Formula, Symmetry, Functional, Mixing enthalpy with respect to Pm GaAl₃N₃As and Pm GaAl₃P₃As [meV/atom]
Al₃GaP₂NAs, Pm, r²SCAN+D3(BJ), 113.9